First-principles data

[r²SCAN] Sc-Zr-Ru compound ScZr2Ru3 [P4/mmm, no. 123], (100) surface plane, outermost layer ScZr2, subsurface 3 Ru: work function = 3.79 eV
[r²SCAN] Mg-In compound Mg5In3 [Fmmm, no. 69], (111) surface plane, outermost layer In, subsurface Mg: work function = 3.99 eV
[r²SCAN] molybdenum chromium silicide Mo4CrSi3 [I4/mcm, no. 140], (110) surface plane, outermost layer 2 Si, subsurface 2 Mo: work function = 4.82 eV
[r²SCAN] Ta3Al2C [P4132], (111) surface, ending in Ta (out of Ta3C) over Al: work function = 4.13 eV
[r²SCAN] titanium germanide Ti2Ge [P-62m, no. 189], (0001) surface plane, outermost layer Ti3Ge, subsurface Ti3Ge2: work function = 3.24 eV
[r²SCAN] GeRh2SiY [I4mm, no. 107], (001) surface plane, outermost layer Y, subsurface Si: work function = 2.84 eV
[r²SCAN] AlCo2GaHf2Ir2 [P-4m2, no. 115], (101) surface plane, outermost layer a half-occupied layer of Co, subsurface GaAl: work function = 4.29 eV
[r²SCAN] Y-Rh-Ga compound Y2RhGa3 [Cm, no. 8], (001) surface plane, outermost layer YGa, subsurface Ga: work function = 3.03 eV